First-principles data

InGaN2 in P3m1, no. 156; r2SCAN; theoretical density: 6.56 g/cc; energy above the convex hull of competing phases: 84 meV/atom; cohesive energy per atom: 4.00 eV/atom
In8W7Se15S7 in P-3; r2SCAN; theoretical density: 6.26 g/cc; energy above the convex hull of competing phases: 19 meV/atom; cohesive energy per atom: 4.32 eV/atom